DFT results

When the reaction O-H* + (O)2Hf(NEtMe)2* → (O)3Hf(NEtMe)* + HNEtMe (later ligand exchange; following O-H* + Hf(NEtMe)4 → O-Hf(NEtMe)3* + HNEtMe and then O-H* + O-Hf(NEtMe)3* → (O)2Hf(NEtMe)2* + HNEtMe; the grafted Hf is bonded to two O of the surface) on non-crystalline SiO2 with 4.1 surface OH per nm² (surface cell area 1.45 nm²) is calculated with r2SCAN+rVV10 (remark: may be largely strain; one patch of a glass that a learned potential made), the new Hf-O bond length in the product is 1.98 Å.